compound; symmetry; theory; cell volume per atom [Å3/atom]
orthorhombic BaSrAgCuO4; Pmmm, No. 47; PBEsol; 15
PtCu5; P2/m; PET-OMAD-S (machine-learned potential); 12